monoclinic hafnium(IV) oxide in P2_1/c, O vacancy defect neighboring a Nb-for-Hf substitution, O site in a shell of 4 Hf, mean radius 2.20 Å, charge states -1 and -2 with net moments of 2 μB and 1 μB respectively; HISS; mass-weighted displacement ΔQ between charge states -1 and -2: 2.43 amu^½ Å; ΔR_max between charge states -1 and -2: 0.16 angstrom
interstitial H near the interface of fully strained Si0.5Ge0.5 on Si(001), 8.1 Å into Si0.5Ge0.5 from interface 1, bonded to 1 Ge + 1 Si at charge +1 and to 1 Si at charge -1; HSE06 hybrid DFT (remark: one site in one model; a metastable level; this method missed its lab check; includes rebonding); mass-weighted displacement ΔQ between charge states +1 and 0: 6.8 amu^½ Å
wurtzite GaN in P63mc, B on Ga's site next to a vacancy of Ga, net spin 2 μB at charge +1 and 3 μB at charge 0; HISS (remark: the same atoms are lower as another defect; may be a broken-symmetry spin state; the spin is unsure); mass-weighted displacement ΔQ between charge states +1 and 0: 1.92 amu^½ Å; ΔR_max between charge states +1 and 0: 0.17 angstrom
alpha-quartz SiO2 in P3221, interstitial Cu, net spin 1 μB at charge 0 and 0 μB at charge -1, in a metastable form at charge -1; HISS (remark: one charge is never the lowest (negative U)); mass-weighted displacement ΔQ between charge states 0 and -1: 3.32 amu^½ Å; ΔR_max between charge states 0 and -1: 0.28 angstrom
elemental silicon-I, H interstitial neighboring Sn on a lattice site, total magnetic moment 0 μB for q = +1 and 1 μB for q = 0, metastable configuration at q = +1; HSE06 hybrid DFT (remark: one charge is never the lowest (negative U)); mass-weighted displacement ΔQ between charge states +1 and 0: 2.29 amu^½ Å; ΔR_max between charge states +1 and 0: 0.19 angstrom
β-trisilicon tetranitride in P6_3/m, Nb-for-Si substitution, total magnetic moment 0 μB for q = -3 and 1 μB for q = -4, metastable configuration at q = -3; HISS (remark: one charge is never the lowest (negative U); an unsure charge correction); mass-weighted displacement ΔQ between charge states -3 and -4: 1.57 amu^½ Å; ΔR_max between charge states -3 and -4: 0.13 angstrom
4H-carborundum, Co-for-Si substitution, at the h site of Si, total magnetic moment 0 μ_B for q = +1 and 1 μ_B for q = 0; r2SCAN meta-GGA; mass-weighted displacement ΔQ between charge states +1 and 0: 0.74 amu^½ Å; ΔR_max between charge states +1 and 0: 0.09 angstrom
hafnium zirconate in Pc, Co-for-Hf substitution, total magnetic moment 4 μB for q = +1 and 5 μB for q = 0, metastable configuration at q = +1; HSE06 hybrid DFT (remark: the same atoms are lower as another defect; may be a broken-symmetry spin state); mass-weighted displacement ΔQ between charge states +1 and 0: 3.09 amu^½ Å; ΔR_max between charge states +1 and 0: 0.15 angstrom
α-aluminum(III) oxide in R-3c, Sb-for-Al substitution, total spin moment of 1 μB in the +1 charge state and 0 μB in the 0 charge state; DD-r²SCAN (remark: one charge is never the lowest (negative U)); mass-weighted displacement ΔQ between charge states +1 and 0: 1.96 amu^½ Å; ΔR_max between charge states +1 and 0: 0.14 angstrom
indium gallium zinc oxide in P2/m, In vacancy defect neighboring a Li-for-Zn substitution, with an ordered cation distribution, In sublattice site surrounded by 6 O at 2.19 Å on average, net spin moment 1 μB when the charge is -1 and 2 μB when it is -2, in a metastable geometry when it is -1; r2SCAN meta-GGA (remark: may be a broken-symmetry spin state; one charge is never the lowest (negative U)); mass-weighted displacement ΔQ between charge states -1 and -2: 0.78 amu^½ Å; ΔR_max between charge states -1 and -2: 0.05 angstrom